DFT results

According to rev-vdW-DF2, S_Mo in MoSi2(112) (tetragonal, Si-terminated, site depth 5.0 Å) (S does not stay on-site when relaxed) (remark: this method missed its lab check on pure metals) has a substitution energy ΔE_sub (S reservoir: H2S gas minus H2, Mo reservoir: solid Mo) of 4.45 eV.
At the RPBE on rescaled rev-vdW-DF2 geometries level, As substituting for one Si atom at a depth of 4.9 Å in Ni/Si-terminated NiSi(111) (unit cell with b < a < c) (remark: the same calculation in rev-vdW-DF2 missed its lab check on pure metals) shows a substitution energy E_sub with AsH3 gas minus 3/2 H2 as the As reservoir and solid Si as the Si reservoir of 0.34 eV.
At the BEEF-vdW on rescaled rev-vdW-DF2 geometries level, Sb substituting for one Mo atom in the outermost plane of stepped Mo(321) (remark: the same calculation in rev-vdW-DF2 missed its lab check on pure metals) shows a substitution energy E_sub with SbH3 gas minus 3/2 H2 as the Sb reservoir and solid Mo as the Mo reservoir of -3.74 eV and an energy change on moving the impurity to this site from an equivalent site 4.0 Å below the surface of -3.23 eV.